Calculated properties

According to DFT-LDA, the (10-10) surface of BaV<sub>2</sub>CoO<sub>8</sub> (barium vanadium cobalt oxide) (P-3) (4.5 Å film) (remark: doubtful: it includes the strain energy of another functional's geometry) has a surface energy γ of 0.58 J m⁻².
At the HSE level, the (11-20) surface of Li3AcBi2 (P-3m1) (9.5 Å film) shows a surface energy γ of 0.64 J m⁻².
According to HSE12s, the In<sub>2</sub>GaP<sub>2</sub>Sb (010) surface (Cm) (8.4 Å film) (remark: doubtful: it includes the strain energy of another functional's geometry) has a surface energy γ of 0.53 J m⁻².
At the HSE level, the intermetallic MgInSnBi (110) surface (P4mm) (12.2 Å film) (remark: doubtful: it includes the strain energy of another functional's geometry) shows a surface energy γ of 0.39 J m⁻².